Simulation summary

## a-Ga0.32Sn0.3Zn0.21Zr0.17O1.63
r2SCAN+rVV10 results
remark: a learned potential made the glass
Cahill-Pohl minimum thermal conductivity at 300 K: 1.0 W/m·K
Cahill–Pohl κ_min(T → ∞): 1.1 W/m·K
longitudinal sound velocity v_l: 5.45 km/s
transverse speed of sound: 2.80 km/s

## a-SiSrScOxNy (Si:Sr:Sc = 49:26:25, O:N = 78:22)
r2SCAN meta-GGA results
remark: a learned potential made the glass
calculated electronic gap counting tail states: 3.352 eV

## amorphous Ta60Nb40 oxide
r2SCAN+rVV10 results
remark: a learned potential made the glass
Cahill-Pohl minimum thermal conductivity at 300 K: 0.74 W/m·K
Cahill–Pohl κ_min(T → ∞): 0.80 W/m·K
longitudinal sound velocity v_l: 3.99 km/s
transverse speed of sound: 2.22 km/s

## a-SiMgOxNy (Si:Mg = 58:42, O:N = 59:41)
r2SCAN+rVV10 results
remark: a learned potential made the glass
mass density: 2.889 g/cm^3
tensile modulus: 145.011 GPa
average cation coordination: 4.285
mean bond length ⟨d⟩: 1.866 Å
energy of formation: -2.174 eV per atom

## amorphous Zn55Sn45 oxide
r2SCAN+rVV10 results
remark: a learned potential made the glass
Cahill-Pohl minimum thermal conductivity at 300 K: 0.96 W/m·K
Cahill–Pohl κ_min(T → ∞): 1.1 W/m·K
longitudinal sound velocity v_l: 5.12 km/s
transverse speed of sound: 2.58 km/s

## a-Hf0.74Al0.19Si0.07O1.905
r2SCAN+rVV10 results
remark: a learned potential made the glass
harmonic heat capacity at 100 K: 0.123 kJ/(kg K)
harmonic heat capacity at 150 K: 0.187 kJ/(kg K)
harmonic heat capacity at 200 K: 0.239 kJ/(kg K)
harmonic heat capacity at 250 K: 0.279 kJ/(kg K)
harmonic heat capacity at 300 K: 0.310 kJ/(kg K)
harmonic heat capacity at 400 K: 0.350 kJ/(kg K)

## amorphous Hf67Si26Zr7 oxide
r2SCAN with HSE06's shift results
remark: a learned potential made the glass
calculated Tauc gap: 5.775 eV
n (λ = 633 nm): 1.935

## a-Ga0.19As0.36Se0.45
r2SCAN+rVV10 results
remark: a learned potential made the glass; this method failed its lab check; its conductivities tend to be low
Allen–Feldman thermal conductivity κ_AF at T = 100 K: 0.156 W/m·K
Allen–Feldman thermal conductivity κ_AF at T = 150 K: 0.169 W/m·K
Allen–Feldman thermal conductivity κ_AF at T = 200 K: 0.174 W/m·K
Allen–Feldman thermal conductivity κ_AF at T = 250 K: 0.177 W/m·K
Allen–Feldman thermal conductivity κ_AF at T = 400 K: 0.180 W/m·K
Allen–Feldman thermal conductivity κ_AF at T = 500 K: 0.180 W/m·K